| crystal | symmetry | case | functional | remark | result |
|---|---|---|---|---|---|
| Cu₂CdGeSe₂S₂ | C2, monoclinic | fluorine substituting for selenium | DFT-HSE06 | - | E(+1/−1) - E_VBM 0.98 eV; E_CBM - E(+1/−1) 0.22 eV |
| chalcopyrite AgGaSe2 | I-42d | interstitial Ga | r2SCAN+rVV10 with HSE06 band edges | further charges may be stable | E(+3/+1) - E_VBM 0.36 eV; E_CBM - E(+3/+1) 1.08 eV |
| non-crystalline ZrO₂ | - | interstitial nickel, mean value for the sites sampled | DFT-HSE06 | this method failed its lab check; a learned potential made the glass; the carrier often lies away from the defect | E(+4/+3) - E_VBM 1.33 eV; E_CBM - E(+4/+3) 3.88 eV; E(+4/+2) - E_VBM 1.05 eV; E_CBM - E(+4/+2) 4.16 eV |
| ordered In₀.₇₅Al₀.₂₅Sb | I4̄2m, tetragonal | antimony-on-indium antisite defect, crystallographic site 4d, (x, y, z) = (0, 0.5, 0.25) | DFT-HSE06 | further charges may be stable | E(+2/+1) - E_VBM 0.37 eV; E_CBM - E(+2/+1) 0.46 eV; E(+1/0) - E_VBM 0.72 eV; E_CBM - E(+1/0) 0.11 eV |
| yttrium bismuth oxide (YBiO₄) | P2/c, monoclinic | chlorine substituting for oxygen, 4g site at (0.24, 0.06, 0.57) | r2SCAN with HSE06 band edges | - | E(+1/0) - E_VBM 2.15 eV |
| Al2Sn(BO3)2F2 | I41/amd | O on F's site | r2SCAN with HSE06 band edges | - | E(+1/0) - E_VBM 0.06 eV; E_CBM - E(+1/0) 5.28 eV; E(0/−1) - E_VBM 1.51 eV; E_CBM - E(0/−1) 3.82 eV |
| 3R-MoSeS | R3m | S vacancy | DFT-HSE06 | - | E(−1/−2) - E_VBM 1.24 eV; E_CBM - E(−1/−2) 0.14 eV |
| non-crystalline Si₃N₄ | - | osmium substituting for silicon, mean value for the sites sampled | DFT-HSE06 | this method failed its lab check in oxides; a learned potential made the glass | E(+1/0) - E_VBM 1.00 eV; E_CBM - E(+1/0) 3.21 eV; E(0/−1) - E_VBM 2.22 eV; E_CBM - E(0/−1) 1.99 eV; E(−1/−2) - E_VBM 2.89 eV; E_CBM - E(−1/−2) 1.32 eV |
| strontium indium tantalum oxide (Sr₂InTaO₆) | P2₁/c, monoclinic | tantalum-site vacancy | r2SCAN with HSE06 band edges | - | E(+3/+2) - E_VBM 1.09 eV; E_CBM - E(+3/+2) 4.75 eV |
| scheelite-type DyNbO₄ | - | dysprosium-on-niobium antisite defect | r2SCAN with HSE06 band edges | 4f levels left out | E(+4/+3) - E_VBM 0.18 eV |
| alpha-HfW₂O₈ | - | tungsten-on-hafnium antisite defect | r2SCAN with HSE06 band edges | - | E(+2/+1) - E_VBM 3.02 eV; E_CBM - E(+2/+1) 2.42 eV; E(+1/0) - E_VBM 3.65 eV; E_CBM - E(+1/0) 1.79 eV; E(0/−1) - E_VBM 4.29 eV; E_CBM - E(0/−1) 1.15 eV |
| non-crystalline Al₂HfO₅ | - | chromium substituting for aluminum, mean value for the sites sampled | DFT-r2SCAN | the same calculation in HSE06 failed its lab check; a learned potential made the glass | E(+3/+1) - E_VBM 0.33 eV |
| boron subarsenide (B₆As) | - | arsenic-site vacancy | DFT-HSE06 | - | E(+1/0) - E_VBM 1.60 eV; E_CBM - E(+1/0) 1.81 eV; E(0/−1) - E_VBM 2.62 eV; E_CBM - E(0/−1) 0.79 eV; E(−1/−2) - E_VBM 3.10 eV; E_CBM - E(−1/−2) 0.30 eV |
| Ba₃SiO₅ | I4/mcm, tetragonal | vanadium substituting for silicon | r2SCAN with HSE06 band edges | - | E(+1/0) - E_VBM 2.95 eV; E_CBM - E(+1/0) 2.06 eV; E(0/−1) - E_VBM 3.73 eV; E_CBM - E(0/−1) 1.28 eV; E(−1/−2) - E_VBM 4.58 eV; E_CBM - E(−1/−2) 0.44 eV |
| Hf7TiO16 | P1 | interstitial Ti | DFT-HSE06 | - | E(+3/+2) - E_VBM 3.11 eV; E_CBM - E(+3/+2) 1.63 eV |
| α-ZnP₂O₆ | C2/c, monoclinic | oxygen self-interstitial | r2SCAN with HSE06 band edges | further charges may be stable | E(+2/+1) - E_VBM 0.28 eV |
| cesium hafnium fluoride (Cs₂HfF₆) | P3̄m1, trigonal | niobium substituting for hafnium | r2SCAN with HSE06 band edges | - | E(+1/0) - E_VBM 5.81 eV; E_CBM - E(+1/0) 3.77 eV; E(0/−1) - E_VBM 7.78 eV; E_CBM - E(0/−1) 1.80 eV; E(−1/−2) - E_VBM 9.21 eV; E_CBM - E(−1/−2) 0.36 eV |
| ordered Hf₀.₅Ti₀.₅O₂ | P1̄, triclinic | niobium substituting for hafnium | r2SCAN with HSE06 band edges | - | E(+1/0) - E_VBM 3.94 eV; E_CBM - E(+1/0) 0.98 eV; E_CBM - E(0/−1) 0.69 eV |
| platinum sulfide (PtS₂) | R3̄m, rhombohedral | sulfur-site vacancy | DD-RSH-CAM | - | E(+2/+1) - E_VBM 0.00 eV; E_CBM - E(+2/+1) 2.14 eV; E(+1/0) - E_VBM 0.56 eV; E_CBM - E(+1/0) 1.59 eV; E(0/−1) - E_VBM 1.32 eV; E_CBM - E(0/−1) 0.82 eV |
| orthorhombic Ba₂SiO₄ | Pnma, orthorhombic | nickel substituting for silicon | r2SCAN with HSE06 band edges | - | E(+2/+1) - E_VBM 0.36 eV |
| double perovskite Sr₂MgWO₆ | I4/m, tetragonal | tungsten-site vacancy | r2SCAN with HSE06 band edges | - | E(+4/+3) - E_VBM 0.52 eV |
| triclinic Mg₂V₂O₇ | - | lithium substituting for magnesium, 2i site at (0.01, 0.29, 0.08) | r2SCAN with HSE06 band edges | further charges may be stable | E(+3/+2) - E_VBM 0.19 eV; E(+2/−1) - E_VBM 1.20 eV; E_CBM - E(+2/−1) 3.12 eV |
| AuAlSe2 | Ibam | interstitial Al | DFT-HSE06 | - | E(+2/+1) - E_VBM 0.00 eV; E_CBM - E(+2/+1) 2.03 eV; E(+1/0) - E_VBM 0.87 eV; E_CBM - E(+1/0) 1.16 eV; E(0/−1) - E_VBM 1.06 eV; E_CBM - E(0/−1) 0.97 eV |
| yavapaiite-type BaSn(PO₄)₂ | - | oxygen-site vacancy, 4i site at (0.31, 0, 0.88) | r2SCAN with HSE06 band edges | further charges may be stable | E(+2/0) - E_VBM 2.63 eV; E_CBM - E(+2/0) 3.32 eV |